Calculated properties

Q: What does transition-state theory on rev-vdW-DF2//r²SCAN+rVV10 give for the reaction [C6H6N]* + Ru(cymene)(chd) → [C6H6N]Ru(cymene)* + chd (Ru(cymene)(chd) = (1,3-cyclohexadiene)(p-cymene)ruthenium) at a full inhibitor layer of aniline (bound by aniline → C6H6N* + ½ H2; 4.5 per nm²), less one molecule per cell, on bare TiN(100) slab (cell footprint 1.78 nm², gas pressure set to 10 Pa) (remark: not checked against measurements; a spectator ligand has slipped on or left its metal; an unconfirmed saddle; with estimated vibrations)?
A: The log10 of the reaction probability per collision (250 °C) is -25.9.